formula	space group	system	theory	remark	result
InP	F-43m	P primary knock-on atom (PKA), PKA bonded to 4 In, 144-atom supercell, T = 0 K, recoil about 3° off [110] and 33° from the direction to a bonded neighbor, impact parameter 0.2 Å with the P atom 4.2 Å ahead	r²SCAN molecular dynamics	not checked against measurements; may be off, as a trajectory didn't conserve energy well; from the kinematics of one head-on collision with a free atom	kinematic threshold energy E_th of incident H ions for any lasting lattice damage 134 eV; kinematic threshold energy E_th of incident He ions for any lasting lattice damage 40.5 eV; kinematic threshold energy E_th of incident B ions for any lasting lattice damage 21.4 eV; kinematic threshold energy E_th of incident F ions for any lasting lattice damage 17.4 eV; kinematic threshold energy E_th of incident Ar ions for any lasting lattice damage 16.7 eV; kinematic threshold energy E_th of incident As ions for any lasting lattice damage 19.8 eV
gaseous SbMe2(NEtMe)⁺	-	doublet, cation of: (ethylmethylamido)dimethylantimony	ωB97X-D3(BJ)	-	Hirshfeld charge on Sb 0.50 e; Hirshfeld charge per methyl ligand 0.01 e; Hirshfeld charge on the NEtMe ligand 0.47 e; unpaired spin population on antimony from Hirshfeld analysis 0.08; Hirshfeld spin population on each methyl ligand 0.02; Hirshfeld fragment spin of the N-ethyl-N-methylamido moiety 0.86
α-Al2O3	R-3c	magnesium-for-aluminum substitution paired with hydrogen at an interstitial site (Mg_Al–H_i), M_tot = 0 μ_B at q = 0, M_tot = 1 μ_B at q = -1, metastable state at q = 0	HISS	one charge is never the lowest (negative U); from an extrapolated curve; such values missed their lab check	reorganisation energy λ for q = -1, starting at the q = 0 equilibrium geometry 4.72 eV
wurtzite GaN	-	iron-for-gallium substitution paired with a tin-for-gallium substitution (FeGa–SnGa), charge +1, spin 5/2, about Cs symmetry, nucleus: Fe with 4 N at 1.95 to 1.99 Å, part of the defect and with the most spin	PBEsol on HSE06 geometries	transition-metal guests' couplings missed their lab check; the orbital term is left out, and may be large	A_iso(⁵⁷Fe) -11.1 MHz; ⁵⁷Fe dipolar hyperfine parameter A_dip (A∥ = A_iso + 2A_dip) 0.04 MHz
Al2SiO5 on (0001) GaN	-	added Ge atom (bonded to 3 N at 1.80 to 1.81 Å; 1.3 Å into the GaN from the interface at the Ga face (0001) of GaN) at a Ga dangling bond (backed by three N) with Ge in place of the Ga (charge +2; 1.3 Å into the GaN from the interface at the Ga face (0001) of GaN) in a stack	HSE06 ΔSCF	atoms' shifts narrowly missed their lab check; one small model of the interface	Ge 2p core-electron binding energy shift (ΔCEBE) from gas-phase GeH4 (vacuum-level reference) to the solid (GaN VBM reference) -5.76 eV
B3 AlAs	-	iron-for-aluminum substitution (FeAl), most stable configuration of each charge state	DD-r²SCAN	not checked against measurements	min eig(P_ij), elastic dipole tensor, q = -1, E_F − E_VBM = 0 (positive for expansion) 0.7 eV; median eigenvalue of P_ij for q = -1 and E_F = E_v (positive = lattice expansion) 0.7 eV; highest elastic dipole principal value for the defect with charge -1, Fermi level at the top of the valence band (expansion positive) 1.5 eV
the reaction HfHNCl* → HfHCl* + N* on Hf/N-terminated HfN(100)	-	-	harmonic transition-state theory on optB88-vdW//rev-vdW-DF2	the same calculation in rev-vdW-DF2 missed its lab check on barriers	log10 of the rate constant of the forward reaction in s⁻¹ at 200 °C -19.2; log10 of the rate constant of the forward reaction in s⁻¹ at 300 °C -13.6; log10 of the rate constant of the forward reaction in s⁻¹ at 400 °C -9.7; log10 of the backward rate constant in site⁻¹ s⁻¹ at 300 °C and unit coverages 7.8
the reaction CH3CH2OH* → CH3CHOH* + H* on Rh(111) precovered with 1.9 acac per nm²	-	1.57 nm² cell, acac: acetylacetonate	optB88-vdW//rev-vdW-DF2	the same calculation in rev-vdW-DF2 missed its lab check on clean surfaces' barriers; any barrier to entering the layer is left out	TS energy vs. gas-phase reactant -0.05 eV
amorphous In-Ga-Zn oxide (In:Ga:Zn = 3:1:1)	-	O atom (bonded to 3 In; 2.96 Å from the defect) at an O vacancy holding two H (charge +2; as one H on metal and a hydroxyl; the missing O was bonded to 1 In and 2 Ga; nearest metals Ga at 1.9 Å, Ga at 2.2 Å, In at 2.8 Å, In at 3.4 Å and In at 3.5 Å)	HSE06 on r²SCAN geometries	such values missed their lab check; a learned potential made the glass	¹⁷O quadrupole coupling C_Q (eQV_zz/h) 5.51 MHz
Si	Fd-3m	He on an interstitial site at the 90° Lomer dislocation, Burgers vector 1/2⟨110⟩, line along ⟨110⟩, glide plane (001), core structure: 5/7 ring, one defect per 15.4 Å of line	HSE06 on r²SCAN geometries	not checked against measurements; the crystal between the cell's cores is strongly sheared	stable q (core site, E_F − E_V = E_g/2) 0.00 e; ground-state charge of the defect in bulk material away from the dislocation, E_F at the middle of the band gap 0.00 e
CoSi2	Fm-3m	iron impurity atoms dissolved, Δμ_i ≤ 0 and vacancy E_f ≥ 0 as the only bounds on the rich limits, no limits from other compounds	PBEsol on r²SCAN geometries	not checked against measurements	activation energy for interstitial diffusion at equilibrium under Co-rich conditions, referenced to the most stable site 3.07 eV; activation energy for interstitial diffusion at equilibrium under Si-rich conditions, referenced to the most stable site 3.20 eV
Ti5Si3	P63/mcm	vacancy-mediated migration of beryllium, substitutional on the Ti site, paired with V_Ti	RPBE on r²SCAN geometries	the same calculation in r2SCAN missed its lab check; an upper bound	Q at fixed vacancy concentration 2.27 eV
diamond (Fd-3m) with Te_C defects at a concentration of 5.5×10²¹ cm⁻³ (site fraction 3.12%)	-	ordered doping, neutral 3m-symmetry centers, lattice parameters constrained to undoped r2SCAN values, excluding spin-orbit coupling	HSE06 on r²SCAN geometries	not checked against measurements	calculated intrinsic band gap of the host material 5.296 eV
all-amorphous ZrO2-on-Al2O3 stack	-	O atom (bonded to 3 Zr at 2.00 to 2.14 Å; 2.8 Å from the defect's centre; 4.2 Å into the amorphous ZrO2 from the interface) at an O vacancy (charge 0; 5.6 Å into the amorphous ZrO2 from the interface) in a stack	PBEsol ΔSCF on HSE06 geometries	atoms' shifts narrowly missed their lab check; one small model of the interface	change in the same atom's O 1s binding energy on introducing the defect -0.05 eV; O 1s initial-state shift referenced to the same atom without the defect 0.05 eV; final-state relaxation contribution to the O 1s BE shift vs. the same atom with no defect -0.10 eV
monoclinic ZrO2	-	chlorine-for-oxygen substitution paired with a magnesium-for-zirconium substitution (ClO–MgZr), charge -2, spin 1/2, on the O site with 3 Zr at a mean 2.09 Å, about C1 symmetry, nucleus: Zr with 7 O at 2.03 to 2.28 Å, 3.98 Å from the atom with the most spin	PBEsol on HSE06 geometries	hardly checked against measurements for such a metal; the orbital term is left out, and may be large; the isotropic part lacks core polarization	b(⁹¹Zr) (axial hf coupling, A∥ = a + 2b) 1.26 MHz
bare TiO2(110) in the rutile structure	-	ordered monolayer of the phosphonic acid C11H26NO3P (R-PO(OH)2 → RPO3H* + H*, R = 11-aminoundecyl, H* on a surface anion)	optB88-vdW on rev-vdW-DF2 geometries	not checked against measurements; sensitive to the slab's thickness; a small difference, which magnifies errors; at one density or more, not every molecule is bonded to the surface; at one density or more, protons moved, so the layer isn't quite the equation's product	reaction energy per additional molecule as coverage goes from 3.49 to 5.23 nm⁻² (negative if favourable) -2.4 eV
cubic ZrN	-	silver-for-zirconium substitution paired with a zirconium vacancy (AgZr–VZr), ground-state configuration along the migration path	DFT (PBEsol)	a rival form or path lies close; not checked against measurements	V_rel -1.2 Å3
3C-SiC (F-43m) containing 3.0×10²¹ cm⁻³ of substitutional Tl_C (6.25% of the C sublattice)	-	periodically doped with neutral impurities, r2SCAN cell parameters from before doping, excluding SOC	HSE06 on r²SCAN geometries	not checked against measurements; the conduction band edge is ill-defined	ΔE_C on doping, lowest sublevel of the split edge -0.858 eV; spectral weight of the lowest sublevel of the split CBM 27 %; E(2nd-lowest split CBM level, doped) − E_CBM(undoped) 0.421 eV; Bloch spectral weight of the next-to-lowest level of the split CB edge 61 %
strained Si pseudomorphic on Si0.75Ge0.25(001)	-	Si atom (bonded to 4 Si at 2.36 to 2.37 Å; 4.1 Å from the defect's centre; 0.7 Å into the Si from the interface) at interstitial H (charge +1; 1.3 Å into the Si from the interface) in a stack	HSE06 ΔSCF	atoms' shifts narrowly missed their lab check; one small model of the interface; the frozen core made Si's shifts 12% too large in test molecules	change in the same atom's Si 2p binding energy on introducing the defect 0.30 eV
Ni2Al3	P-3m1	vacancy-mediated migration of antimony, from substitutional Sb on the Ni sublattice plus an Ni vacancy, the most stable pair having Sb on an Al site	optB86b-vdW on r²SCAN geometries	not checked against measurements; may not be converged with the cell's size; the host rearranges differently round the pair and the lone vacancy	solute–vacancy binding enthalpy at 0 K (positive when the pair is bound) 1.46 eV
cubic In2O3	-	zinc-for-indium substitution paired with an indium vacancy (ZnIn–VIn), most stable configuration of each charge state	hybrid DFT (HSE06)	not checked against measurements	defect relaxation volume in charge state -1 at E_F = E_VBM -0.9 Å3; relaxation volume of the defect with charge -1, electron chemical potential at the CBM -6.8 Å3
the reaction SiH3Cl* → SiH2Cl* + H* on Si-terminated C54-TiSi2(111) precovered with 10.3 CH3 per nm²	-	1.36 nm² cell	rev-vdW-DF2	this method missed its lab check on clean surfaces' barriers; the layer has a lower arrangement that the search missed; the surface itself rearranges; counts from the reactant's rearranged layer; the top may be too high, as its layer is in a higher form than the reactant's; may include a further rebuilding of the surface; the barrier may be too low, as DFT didn't follow the whole path	TS energy vs. gas-phase reactant 1.61 eV
vacuum-separated ZrO2 (100) slab containing 6 cation planes and constructed from the non-centrosymmetric orthorhombic structure (space group Pca2_1)	-	polar axis c, 1×2 cell, bare, doped with 1 Nb for Zr and 1 N for O per 51 Å² cell, dopants in the middle layers	r²SCAN+rVV10	not checked against measurements; the doped film is only metastable	Nb incorporation energy from monoclinic NbON with monoclinic ZrO2 formed 0.531 eV per Nb; size of the change in the vacuum-level discontinuity caused by doping 0.08 eV
one additional O atom incorporated in an amorphous W39Si23N38 matrix	-	in one cell, at the most stable site, with nearby atoms Si 1.69, Si 1.70, W 2.31 Å away	DFT (r2SCAN)	a most stable site has a host atom moved to another place, and a lower one may have been missed; a learned potential made the glass	AIM charge of O -1.61 e; approximate partial molar volume of oxygen (per atom) 11.4 Å3; largest displacement of any host atom (here N) 2.64 Å
bare (0001) surface of α-quartz SiO2, capped by siloxane (Si–O–Si) bridges	-	etch step (*O)2SiF2 + HF(g) → (*O)SiF3 + *OH (HF breaking the Si-O back bond; once the site has reacted with 2 HF), periodic slab with a lateral area of 1.44 nm²	r²SCAN+rVV10	-	difference in outward supercell dipole between the transition state and the starting surface (TS minus surface) -0.32 e Å; shift in the cell's outward dipole moment in the adsorbed-product state, referenced to the surface before the step 0.07 e Å
amorphous indium gallium zinc oxide with an atomic ratio of In:Ga:Zn = 1:4:1	-	O atom (bonded to 2 Ga and 1 Zn; 3.06 Å from the defect) at an O vacancy holding one H (charge -1; as H on metal; the missing O was bonded to 3 Ga; nearest metals Ga at 1.6 Å, Ga at 1.7 Å, Ga at 2.1 Å, Ga at 3.4 Å and Ga at 3.5 Å)	DFT (r2SCAN)	such values missed their lab check; a learned potential made the glass; metals trap two of the electrons, and in HSE06 such forms are almost never as stable as charge +1	¹⁷O quadrupole coupling C_Q (eQV_zz/h) 6.30 MHz; quadrupolar asymmetry parameter η_Q 0.50
the gas-phase protolysis Ga(C2H5)2(CH3O) + CH3OH → Ga(C2H5)(CH3O)2 + C2H6	-	-	CCSD(T)//ωB97X-D3(BJ)	-	ΔH_r(T = 298 K) -77.9 kJ/mol
aminated monoclinic HfO2(001) with 3.8 bridging NH2 and 3.8 bridging OH per square nanometre	-	band of the scissor of NH2 bonded to two Hf (one mode per cell) at the reacting site before the step N-H* + SiMe3(NMe2) → N-SiMe3* + HNMe2, lateral cell size 1.1 nm²	DFT (PBEsol)	not checked against measurements	infrared intensity per cell for polarization perpendicular to the surface 24 km/mol
SiO2-covered Si3N4	-	N atom (bonded to 3 Si at 1.67 to 1.75 Å; bonded to the added Si; 6.4 Å into the amorphous Si3N4 from the other interface) at interstitial Si (charge +2; 6.8 Å into the amorphous Si3N4 from the interface) in a stack	HSE06 ΔSCF	atoms' shifts narrowly missed their lab check; one small model of the interface; includes a wider rearrangement of the stack; a bond of the stack has broken; not converged with the cell's size	change in the same atom's N 1s binding energy on introducing the defect 0.58 eV
diffusion of the interstitial F in bulk C11b MoSi2	-	-	RPBE	not checked against measurements	migration barrier E_m 0.29 eV
7-layer stack of H-MoTe2 in AbA BcB CaC AbA BcB CaC AbA stacking	-	anion positions in capital letters, lowest atomic plane first	rev-vdW-DF2	not checked against measurements; sensitive to the choice of valence shells	areal binding energy per interlayer interface 22.88 meV/Å^2
interstitial H near the interfaces of the Si(110)/SiO2/HfO2 stack	-	d = 6.5 Å into Si from interface 1, upper SiO2/Si(110) face, 2-fold Si coordination for q = +1, 1-fold for q = -1	DFT (r2SCAN)	one site in one model; shallow levels aren't counted	thermodynamically stable charge state with the Fermi level at the Si valence band maximum 1 e; thermodynamically stable charge state for E_F at the Si CBM -1 e